Simulation summary

* rhombohedral CaHfO3 [R3c]: RPA@r2SCAN (remark: doubtful: it includes the strain energy of another functional's geometry) formation energy -3.63 eV per atom [experiment: CaHfO3 (Pnma): formation enthalpy -433 kcal/mol (298 K)]
* trigonal ScSnTe3 [P-31m]: HSE06+D3(BJ) (remark: without LO-TO splitting) highest-frequency Γ mode without LO–TO splitting 256 cm⁻¹
* B3P2Sb [Imm2], +2.4% uniaxial strain along [100]: DFT (PBEsol) distance from B to its farthest first-shell neighbor 2.210 Å, mean ε_trans -0.314 %
* tetragonal Ga2GeTe [I-42d], at a pressure of 4 GPa: hybrid DFT (HSE06) (remark: without LO-TO splitting) highest-frequency Γ mode without LO–TO splitting 316 cm⁻¹
* InGa5As5Sb [P3m1]: r2SCAN+SOC volume per atom 24.7 Å^3/atom
* BaZn2GaSn [I4mm]: r2SCAN+SOC electronic DOS in a window of about ±0.2 eV centered on the Fermi energy 0.321 states/eV per atom
* AuGeTaO5 [C2/c]: hybrid DFT (HSE06) calculated smallest direct gap 3.096 eV
* triclinic Zr2SSe3 [P-1]: rVV10 direction-averaged hole mass m_h (harmonic mean) 0.297 m0
* A15 Nb3Bi: hybrid DFT (HSE06) (remark: doubtful: it includes the strain energy of another functional's geometry) formation energy -0.13 eV per atom
* monoclinic YLuNb2O8 [Cm]: DFT (r2SCAN) formation energy -3.35 eV per atom
* In4NAs3 [Pmm2]: DFT (PBEsol) frequency of the lowest Γ-point optical mode (negative values denote imaginary frequencies) 43.03 cm⁻¹
* orthorhombic BaZn2O3 [Immm]: DFT (r2SCAN) static dielectric constant κ 24.3